Calculated properties

Q: What does LAK on r2SCAN geometries give for a Ga atom (bonded to 4 O; 3.57 Å from the defect) at an O vacancy (charge 0; the missing O was bonded to 1 Ga and 2 Zn; nearest metals Ga at 1.5 Å, Zn at 1.5 Å, Zn at 2.2 Å, Ga at 3.2 Å and Ga at 3.6 Å) in InGaZnO4 with an amorphous structure (remark: such values missed their lab check; a learned potential made the glass)?
A: The ⁷¹Ga NMR quadrupolar coupling parameter C_Q is 21.0 MHz.